Calculated properties

We ran RPBE//rev-vdW-DF2 on the reaction dmpd* → CH3C(CH)CHC(CH2)CH3* + H* on Ru(10-15) (dmpd: 2,4-dimethylpentadienyl) and found that its activation energy (E_a) relative to the adsorbed reactant state is 0.77 eV.